Simulation summary

DFT-r2SCAN run on Sr2Zn3Ga4Ge in P-4m2, neutral Sr-on-Zn antisite defect (4-fold site), relative to the pure elements, supercell of 30 atoms finished: defect formation energy = 1.1 eV
DFT-HSE06 run on LiCaSb in Pnma, neutral native Ca interstitial, relative to the pure elements, supercell of 24 atoms (remark: doubtful: it includes the strain energy of another functional's geometry) finished: defect formation energy = 3.6 eV
DFT-r2SCAN run on Au8Cu4Bi in C2/m, neutral Bi-on-Au antisite defect (site 2 of 4), relative to the pure elements, supercell of 26 atoms finished: defect formation energy = 0.4 eV
DFT-r2SCAN run on KHBr2 in P6_3/mmc, neutral missing H atom, relative to the pure elements, supercell of 32 atoms finished: defect formation energy = 1.1 eV
WC run on Sr3FeN3 in P63/m, neutral Fe vacancy, 28-atom cell, from the pure elements (remark: doubtful: it includes the strain energy of another functional's geometry) finished: defect formation energy = 4.5 eV
DFT-PBEsol run on Ti2Si in P31m, neutral H in an interstitial position, supercell size: 27 atoms, chemical potential limit: Si-rich finished: defect formation energy = -0.6 eV
DFT-r2SCAN run on SrCa2TeO6 in R-3, neutral Sr vacancy, 40-atom cell, from the pure elements finished: defect formation energy = 8.7 eV
r2SCAN+SOC run on InGa4AlSb6 in Cm, neutral missing Sb atom (site 1 of 4), relative to the pure elements, supercell of 36 atoms (remark: doubtful: it includes the strain energy of another functional's geometry) finished: defect formation energy = 2.7 eV
DFT-r2SCAN run on Y3PdZn2 in P4/mmm, neutral missing Pd atom, relative to the pure elements, supercell of 24 atoms finished: defect formation energy = 2.4 eV
SevenNet-l3i5 (machine-learned potential) run on SrRh6SiAs3 in P-6m2, neutral missing As atom, relative to the pure elements, supercell of 33 atoms finished: defect formation energy = 1.9 eV
SOGGA run on LiSr2Fe2N3 in C2/c, neutral missing N atom (3-fold site), relative to the pure elements, supercell of 32 atoms (remark: doubtful: it includes the strain energy of another functional's geometry) finished: defect formation energy = 2.7 eV
MACE-MPA-0 (machine-learned potential) run on Ir3In7 in Im-3m, neutral missing Ir atom, supercell size: 40 atoms, chemical potential limit: Ir-rich finished: defect formation energy = 0.9 eV
r2SCAN+D3(BJ) run on Sr4P2ClBr in P2/m, neutral P vacancy (site 2 of 2), 32-atom cell, from the pure elements finished: defect formation energy = 4.4 eV
r2SCAN+D3(BJ)-ATM+SOC run on HgZn7S8 in Cm, neutral Hg-on-Zn antisite defect (site 1 of 7), relative to the pure elements, supercell of 32 atoms (remark: doubtful: it includes the strain energy of another functional's geometry) finished: defect formation energy = 1.5 eV
DFT-r2SCAN run on SnSiGe2 in C222, neutral missing Sn atom (site 2 of 2), relative to the pure elements, supercell of 24 atoms finished: defect formation energy = 2.7 eV
r2SCAN+rVV10 run on Ba2La2CoTe2O12 in R-3, neutral F in an interstitial position, relative to the pure elements, supercell of 38 atoms (remark: doubtful: it includes the strain energy of another functional's geometry) finished: defect formation energy = 0.0 eV
SCAN run on In2Ga5P2As5 in Cm, neutral missing In atom (next to 1 As and 3 P), relative to the pure elements, supercell of 42 atoms (remark: doubtful: it includes the strain energy of another functional's geometry) finished: defect formation energy = 4.2 eV
r2SCAN+SOC run on TaMo2CN2 in P-6m2, neutral missing N atom, relative to the pure elements, supercell of 24 atoms (remark: doubtful: it includes the strain energy of another functional's geometry) finished: defect formation energy = 3.7 eV
PET-OMat-S+D3(BJ) (machine-learned potential) run on WCl3Br in Immm, neutral Br interstitial, 30-atom cell, from the pure elements finished: defect formation energy = 0.9 eV
WC run on SrRh2O6 in P-31m, neutral O vacancy, 27-atom cell, from the pure elements (remark: doubtful: it includes the strain energy of another functional's geometry) finished: defect formation energy = 2.0 eV
MACE-MPA-0 (machine-learned potential) run on Ni5Cu7 in Pmm2, neutral missing Ni atom (site 4 of 5), supercell size: 48 atoms, chemical potential limit: Ni-rich finished: defect formation energy = 1.5 eV
r2SCAN+D4 run on C15b YbCu4In, neutral In-on-Yb antisite defect, relative to the pure elements, supercell of 24 atoms (remark: doubtful: it includes the strain energy of another functional's geometry) finished: defect formation energy = 1.8 eV
PET-MAD-S 1.6+D3(BJ) (machine-learned potential) run on YSc4InN6 in P3m1, neutral In-on-Sc antisite defect (site 4 of 4), relative to the pure elements, supercell of 36 atoms finished: defect formation energy = 4.6 eV
PET-OMAD-S (machine-learned potential) run on Zr5Ge3N in P6_3/mcm, neutral Zr-on-Ge antisite defect, relative to the pure elements, supercell of 36 atoms finished: defect formation energy = 3.6 eV
r2SCAN+D3(BJ) run on In4Ga2P5As in Cm, neutral missing P atom (site 5 of 5), relative to the pure elements, supercell of 36 atoms (remark: doubtful: it includes the strain energy of another functional's geometry) finished: defect formation energy = 3.2 eV
DFT-r2SCAN run on LaPd6Cu6 in C2/m, neutral missing Cu atom (site 2 of 2), relative to the pure elements, supercell of 26 atoms finished: defect formation energy = 1.2 eV
r2SCAN+rVV10 run on MnFeNi14 in P4/mmm, neutral Mn-on-Ni antisite defect (site 2 of 5), relative to the pure elements, supercell of 32 atoms finished: defect formation energy = -0.9 eV
AM05 run on RbKAgP in P2_1/m, neutral K-on-Rb antisite defect, relative to the pure elements, supercell of 32 atoms (remark: doubtful: it includes the strain energy of another functional's geometry) finished: defect formation energy = 0.0 eV
SevenNet-l3i5 (machine-learned potential) run on InGaB2As4 in P1, neutral Ga-on-In antisite defect, relative to the pure elements, supercell of 32 atoms finished: defect formation energy = -0.5 eV
SevenNet-0 (machine-learned potential) run on CaFeB in P4/nmm, neutral native B interstitial, relative to the pure elements, supercell of 24 atoms finished: defect formation energy = 0.7 eV
DFT-PBEsol run on HfPd5Al in P4/mmm, neutral Hf-on-Al antisite, 56-atom cell, from the pure elements finished: defect formation energy = 1.4 eV
DFT-r2SCAN run on ScGeSe in P4/nmm, neutral missing Ge atom, relative to the pure elements, supercell of 24 atoms (remark: doubtful) finished: defect formation energy = 0.7 eV